Computed values

Calculations on the (0001) surface of β-trisilicon tetranitride [P6_3/m] (5.9 Å thick) with PBE+D3(BJ) yield an ionization energy of 6.09 eV.
Calculations on the (001) surface of AuSn2 [I4/mmm] (12.9 Å thick) with rev-vdW-DF2 yield a work function of 4.35 eV.
Calculations on the (010) surface of yttrium hafnate [C2/m] (14.1 Å thick) with r2SCAN yield an electron affinity of 1.71 eV.
With PET-MAD-S 1.6+D3(BJ) (machine-learned potential), we obtain for MoSeTe [C2/m] a shear modulus (Hill average) of 27.24 GPa, a Young's modulus (Hill average) of 65.37 GPa and a Poisson's ratio (Hill average) of 0.200.
With LDA, we obtain for Zn substituting for Al in CuAlGe2P4 [I-4] (1 in 4) a computed widest gap near the Fermi level of 0.696 eV and a computed gap between filled and empty levels of 0.000 eV.
Calculations on a two-dimensional crystal of W2S3Se [Cm] (1-layer) with rev-vdW-DF2 (remark: doubtful) yield an ionization energy of 5.35 eV.
Calculations on B11SiAs2 [C2/m] (close pair) with LAK (remark: doubtful: it includes the strain energy of another functional's geometry) yield an interaction energy of the pair (negative for attraction) of 0.727 eV.
With PBEsol+D3(BJ), we obtain for the (111) surface of antifluorite dilithium selenide (3.4 Å thick) a surface energy of 0.67 J/m².
Calculations on the (110) surface of SnGe [F-43m] (slab thickness 4.3 Å, H-passivated) with PBEsol yield an electron affinity of 3.38 eV.
Calculations on the (001) surface of alpha-cristobalite silicon(IV) oxide (7.1 Å thick) with HSE06@PBE yield an ionization energy of 9.50 eV. Measurements on SiO2 (amorphous) find an ionisation energy of 9.4 eV.
Calculations on MgCdO2 [P4/mmm] with MACE-MPA-0 (machine-learned potential) yield an energy of mixing from MgO and CdO in the Fm-3m structure of 135.3 meV/atom.
Calculations on a two-dimensional crystal of GST-124 [R3m] (1-layer) with rVV10 yield a computed band gap of 0.30 eV.